PBEsol on HSE06 geometries run on monoclinic HfO2 [P21/c], S on O's site next to Ti on Hf's site, charge -1, spin 1/2, on the O site with 3 Hf at a mean 2.08 Å, about C1 symmetry, nucleus: Hf with 7 O at 2.04 to 2.25 Å, 3.24 Å from the atom with the most spin (remark: hardly checked against measurements for such a metal; the isotropic part lacks core polarization) finished: isotropic component of the ¹⁷⁷Hf hyperfine tensor = 9.77 MHz, dipolar ¹⁷⁷Hf hyperfine coupling constant T (A∥ = a_iso + 2T) = -0.37 MHz